Q: What does PBEsol give for a neutral P vacancy in Ca4SnP (space group P4/mmm) (24-atom cell)?
A: The DOS near EF (about ±0.4 eV) is 0.471 states/eV per atom.

Task: estimate the r2SCAN+SOC result for the (010) surface of La3Ru2Cu4 (space group C2/m) (8.4 Å film) (remark: doubtful: it includes the strain energy of another functional's geometry).
Answer: γ_surf 1.0 J m⁻²

Q: What does PBEsol give for a neutral Ti vacancy (site 2 of 2) in HfTi3N4 (space group I4/mmm) (32-atom cell, from the pure elements)?
A: The defect formation enthalpy ΔHf is 3.5 eV.

Task: estimate the PET-OMat-S (machine-learned potential) result for a neutral vacancy on the tellurium sublattice (VTe) (site 2 of 2) in trigonal Bi3SeTe2 (space group #164) (36 atoms per supercell, pure elements as reference) (remark: doubtful: it includes the strain energy of another functional's geometry).
Answer: defect formation enthalpy ΔHf 1.5 eV

Task: estimate the r2SCAN+D3(BJ) result for a neutral vacancy on the ruthenium sublattice (VRu) (site 1 of 3) in monoclinic NbRu3Ta5W3 (space group #6) (supercell of 24 atoms) (remark: doubtful: the average over energy may be far from the value at the Fermi level itself, and can even change the other way).
Answer: DOS near EF (about ±0.4 eV) 0.433 states/eV per atom

Task: estimate the PET-OMat-S (machine-learned potential) result for hexagonal CsLuTe2 (space group #194).
Answer: compression modulus 27 GPa

Q: What does HSE06 give for a neutral Hf vacancy (14-fold site) in Hf6BGe2 (space group P31m) (27-atom cell)?
A: The DOS near EF (about ±0.4 eV) is 0.506 states/eV per atom.

Q: What does r²SCAN give for a tin-for-arsenic substitution (SnAs) in monoclinic AsGa4P2Sb (space group #6) (1 in every 4 substituted)?
A: The lattice parameter a is 6.952 angstrom, the b is 4.012 angstrom, the c lattice constant is 7.046 angstrom, the mean distance between the dopant and its 4 nearest neighbours is 2.561 angstrom and the change in average atomic volume is 1.348 %.

Task: estimate the r²SCAN result for monoclinic N2Te3Y4 (space group #12).
Answer: shortest nearest-neighbor distance 2.149 angstrom

Task: estimate the HSE06 result for a tin-for-antimony substitution (SnSb) in tetragonal ordered Ga0.25Al0.75Sb (space group #121) (1 in every 20 substituted) (remark: doubtful: it includes the strain energy of another functional's geometry).
Answer: substitutional energy 1.4 eV

Task: estimate the PBEsol result for a lead-for-tin substitution (PbSn) in triclinic O3SnTi (space group #2) (1 in every 6 substituted) (remark: doubtful: it relaxed to a cell whose proportions differ from the given one's by over 8%).
Answer: substitutional energy 0.1 eV

Q: What does HISS give for Nb substituting for Zr in a sheet of ZrTiI4 (1 in 6) (remark: doubtful)?
A: The valence band maximum below the vacuum level is 4.6 eV.